formula; symmetry; theory; result
MnRb4Br7; C2/m; r²SCAN+U+rVV10; "electron density-of-states effective mass 5.4 m_e; CB effective density of states at 300 K 3.1e+20 per cm³; E(next same-spin CB) − E(lowest CB) 2.80 eV; hole mass 5.3 m_e; hole DOS effective mass 9.3 m_e; effective density of states for holes at T = 300 K 7.1e+20 per cm³"
C10H7Br5O; P-1; r²SCAN+rVV10; "electron density-of-states effective mass 5.0 m_e; CB effective density of states at 300 K 2.8e+20 per cm³; energy separation between the two lowest conduction bands 0.08 eV; hole mass 5.5 m_e; hole DOS effective mass 7.3 m_e; effective density of states for holes at T = 300 K 5e+20 per cm³"
Ce2US6; Immm; r²SCAN; "electron density-of-states effective mass 14 m_e; CB effective density of states at 300 K 1.3e+21 per cm³; E(next same-spin CB) − E(lowest CB) 0.00 eV; hole mass 15 m_e; hole DOS effective mass 11 m_e; effective density of states for holes at T = 300 K 9.8e+20 per cm³"
C8H14O8; P-1; r²SCAN+rVV10; "electron density-of-states effective mass 15 m_e; CB effective density of states at 300 K 1.5e+21 per cm³; energy separation between the two lowest conduction bands 0.00 eV; hole mass 20 m_e; hole DOS effective mass 14 m_e; effective density of states for holes at T = 300 K 1.3e+21 per cm³"
C12H13N3; P-1; r²SCAN+rVV10; "electron density-of-states effective mass 3.3 m_e; CB effective density of states at 300 K 1.5e+20 per cm³; energy separation between the two lowest conduction bands 0.34 eV; hole mass 6.9 m_e; hole DOS effective mass 8.0 m_e; effective density of states for holes at T = 300 K 5.7e+20 per cm³"
SrCaMgBr6; P-31c; r²SCAN+rVV10; "electron density-of-states effective mass 0.34 m_e; CB effective density of states at 300 K 4.9e+18 per cm³; energy separation between the two lowest conduction bands 0.55 eV; hole mass 2.5 m_e; hole DOS effective mass 4.8 m_e; effective density of states for holes at T = 300 K 2.7e+20 per cm³"
CeTl3Br2Cl6; P2/m; r²SCAN+rVV10; "electron density-of-states effective mass 20 m_e; CB effective density of states at 300 K 2.2e+21 per cm³; energy separation between the two lowest conduction bands 0.11 eV; hole mass 2.8 m_e; hole DOS effective mass 2.5 m_e; effective density of states for holes at T = 300 K 1e+20 per cm³"
GdRbSe4; P4/nbm; r²SCAN+rVV10; "electron density-of-states effective mass 2.3 m_e; CB effective density of states at 300 K 8.6e+19 per cm³; E(next same-spin CB) − E(lowest CB) 0.24 eV; hole mass 0.52 m_e; hole DOS effective mass 1.2 m_e; effective density of states for holes at T = 300 K 3.2e+19 per cm³"